First-principles data

HISS run on CaWO4 [I41/a] finished: theoretical smallest direct gap = 6.614 eV
PBEsol+U run on CuBiO3 [P21/c], (001) surface, 12.6 Å film (remark: doubtful: it includes the strain energy of another functional's geometry) finished: surface energy = 0.5 J/m²
GGA-PBEsol run on Au3In4Sn2 [I-4m2, #119], (100) facet, 7.0 Å thin film (remark: doubtful: the cell's symmetry or starting geometry may have kept it from a lower structure) finished: surface energy = 0.7 J/m²
HSE run on Yb2Pd2In [P4/mbm], Pb substituting for In, 1 in 6 finished: substitution energy = 0.1 eV
r²SCAN run on CsSrBr3 [R-3], neutral Br vacancy, 30-atom cell finished: net spin moment of the cell = 1 μB, largest spin moment on one atom = 0.039 μB
r²SCAN run on Ti2Nb2CN3 [P4/mmm], (110) surface, 4.3 Å film finished: mean distance to the nearest neighbour = 2.110 Å, distance between the film's outermost nuclei = 2.409 Å, shortest distance between two atoms = 2.034 Å
DFT-LDA run on NbSe2Br2 [C2/m, #12], sheet, number of layers: 1 (remark: doubtful) finished: hole mass (harmonic mean over directions) = 1.602 m_e
PET-OMat-S (machine-learned potential) run on CaCo2B2N [I4/mmm, #139] finished: volume = 10 Å³ per atom
rVV10 run on NbMo3S2Se6 [P-6m2], Te substituting for Se (site 3 of 3), 1 in 18 finished: substitution energy = 0.7 eV
r2SCAN+rVV10 run on Cd2Zn3S4Se [Imm2], (100) surface, 3.9 Å film finished: electron affinity = 3.4 eV
DFT-LDA run on Cu7Zn2Ga2 [Imm2, #44], (010) facet, 10.8 Å thin film finished: work function = 4.5 eV
PET-OMat-S (machine-learned potential) run on BaInP [Pnma, #62] finished: volume = 31 Å³ per atom
GGA-PBEsol run on SnSi6C2Ge5 [R3m], Pb substituting for Si (site 5 of 6), 1 in 18 finished: density of states within about 0.4 eV of the Fermi level = 0.098 states/eV per atom
HSE run on RbAgAu2Se2 [C2/m, #12] finished: volume = 33 Å³ per atom
HSE run on In3GaAl4P8 [Pm, #6], neutral P monovacancy (V_P) (site 2 of 8), 32-atom supercell (remark: doubtful) finished: net spin moment of the cell = 0.500 μB, largest spin moment on one atom = 0.078 μB
r2SCAN+D3(BJ)-ATM run on Ti5Ir6Zn [Immm, #71], (001) facet, 18.5 Å thin film finished: work function = 4.6 eV
HSE06+D3(BJ) run on ScSCl [Pmmn], Ga substituting for Sc, 1 in 8 finished: theoretical widest gap near the Fermi level = 2.699 eV, theoretical gap between filled and empty levels = 2.699 eV
HSE run on scheelite-type europium orthovanadate finished: largest spin moment on one atom = 5.971 μB
SevenNet-0 (machine-learned potential) run on Sc2Ir3Sn2 [R3m, #160], neutral Sc-on-Sn antisite defect (Sc_Sn) (7-fold site), pure-element reservoirs, 28-atom supercell finished: formation energy = -1.1 eV
DFT-LDA run on Mn2TiS4 [C2/m, #12], (010) facet, 8.2 Å thin film finished: work function = 5.0 eV
r2SCAN-L run on VMoFe2 [P4/mmm, #123] (remark: doubtful: it includes the strain energy of another functional's geometry) finished: formation energy = 0.1 eV per atom
GGA-PBEsol run on PtAg3 [C2/m, #12], (010) facet, 5.7 Å thin film finished: surface energy = 1.4 J/m²
SevenNet-0 (machine-learned potential) run on tetragonal perovskite strontium hafnate, substitutional Br on the O site (Br_O) (6-fold site), 1 out of 18 finished: substitution energy = 5.8 eV
GGA-PBEsol run on MoMn2Al [P4/mmm, #123] finished: lattice constant a = 2.945 Å, lattice constant c = 5.753 Å, density = 7.749 g/cm³, mean distance to the nearest neighbour = 2.522 Å, shortest distance between two atoms = 2.513 Å
HSE run on CuSbSnS4 [Imma, #74], substitutional P on the Sb site (P_Sb), 1 out of 4 finished: density of states within about 0.4 eV of the Fermi level = 0.108 states/eV per atom
HSE run on Sr3IrC3P2N [Pm] finished: theoretical band gap = 0.6 eV
rVV10 run on TeOF2 [Pca21, #29], substitutional N on the O site (N_O), 12.5% N-doped finished: lattice constant a = 5.773 Å, lattice constant b = 7.787 Å, lattice constant c = 5.746 Å, mean distance from the doped site to its nearest neighbour = 2.025 Å, change in volume per atom = -0.263 %
MACE-MPA-0 (machine-learned potential) run on HfNb2C3 [P-3m1, #164], (10-10) facet, 5.5 Å thin film finished: surface energy = 3.2 J/m²
HSE run on Sc6SnSe5 [C2/m, #12], substitutional In on the Sc site (In_Sc) (site 1 of 2), 1 out of 24 finished: density of states within about 0.4 eV of the Fermi level = 0.398 states/eV per atom
GGA-PBEsol run on Ga2Al2As3Sb [Cm, #8] finished: volume = 24 Å³ per atom
BEEF-vdW run on TaCo3 [I4/mmm, #139], (100) facet, 3.6 Å thin film finished: density of states within about 0.2 eV of the Fermi level = 1.575 states/eV per atom, spin polarisation near the Fermi level = -35.70 %, largest spin moment on one atom = 1.320 μB
BEEF-vdW run on AlIn2B3P3Sb3 [P31m, #157] finished: volume = 22 Å³ per atom